Within r2SCAN, P2ON2F2 (Fdd2) is found to have a net magnetization of 0.0 μ_B/atom. SnInCr2Ti4 (P-4m2) was studied in r2SCAN, where its ρ equals 6.30 g/cm³, its energy relative to competing phases equals 14 meV atom⁻¹, its cohesive energy per atom equals 4.14 eV/atom and its D(EF) equals 0.47 per eV per atom. AlPtY (P-6m2) was studied in r2SCAN, where its net magnetization equals 0.0 μ_B/atom. PdZrF8 (P21) was studied in r2SCAN+rVV10, where its theoretical energy band gap equals 2.0 eV. Within r2SCAN, CaSiAs2S6 (P21) is found to have a net magnetization of 0.0 μ_B/atom. Within HSE06, Os2MgO6 (Pnn2) is found to have a net magnetization of 0.7 μ_B/atom. Within r2SCAN+rVV10, PdC (P-3) is found to have a ρ of 8.37 g/cm³, an energy relative to competing phases of 78 meV atom⁻¹, a cohesive energy per atom of 6.00 eV/atom and a D(EF) of 0.60 per eV per atom. Within r2SCANh, FeNiHTeO6 (P2_1) is found to have a theoretical Eg^dir of 2.31 eV, a ρ of 5.72 g/cm³ and an energy relative to competing phases of 41 meV atom⁻¹. Within r2SCAN+rVV10, Ni3VP3 (P2_1/m) is found to have a site magnetic moment (max.) of 0.96 μB, a magnetization of 0.03 T and a magnitude of the spin polarisation of the Fermi-level density of states of 11 %. Cr3Y2Si4 (Cmcm) was studied in r2SCAN, where its net magnetization equals 0.0 μ_B/atom. WPtSe4 (P-3m1) was studied in r2SCAN+rVV10 (remark: the magnetic order is undecided), where its net magnetization equals 0.0 μ_B/atom. ZrSbAs (Pnnm) was studied in r2SCAN, where its theoretical energy band gap equals 0.0 eV.